Computed values

At the r2SCAN+rVV10 level, a slab model of the tetragonal Hf0.5Zr0.5O2 (110) surface (P42/nmc, free-standing, 2 cation layers) (indexed on a 3.6 × 3.6 × 5.2 Å cell, Hf and Zr in alternate planes, in-plane lattice relaxed, with areas as cut, bare) (remark: not checked against measurements; the film left that phase as it relaxed, and what it became depends on the search) shows a slab energy in excess of the bulk crystal divided by the total area of both surfaces of 0.969 J/m², a total energy relative to the bulk m-phase (P21/c) of 888.0 meV per cation and an unsigned vacuum potential jump ΔV_vac between opposite faces of 0.00 eV.
According to HSE06 on r2SCAN+rVV10 geometries, a freestanding ZrO2 membrane with (011) faces and 3 cation layers, derived from the antipolar orthorhombic Pbca polymorph (indexed on a 10.1 × 5.3 × 5.1 Å cell, bare) (remark: not checked against measurements; the film left that phase as it relaxed, and what it became depends on the search) has a slab energy in excess of the bulk crystal divided by the total area of both surfaces of 1.167 J/m² and a total energy relative to the bulk m-phase (P21/c) of 949.5 meV per cation.
According to one-shot HSE06 on r2SCAN+rVV10 orbitals and geometries, a substrate-free ultrathin HfO2 film (polar orthorhombic Pmn21 parent phase, (011) orientation, 5 cation layers) (indexed on a 3.4 × 5.1 × 3.8 Å cell, with 2 × (O replaced by NH) on each face per 43 Å² cell) (remark: not checked against measurements; includes the effect of the field from its faces' net charge; it may have no barrier to the lower form; only metastable) has an area-normalized excess energy ΔE/2A (average of both faces, relative to the crystal and free NH3 and H2O at 0 K) of 2.224 J/m² and a relative energy ΔE with the bulk m-phase (P21/c) and isolated NH3 and H2O at 0 K as reference states of 739.1 meV per cation.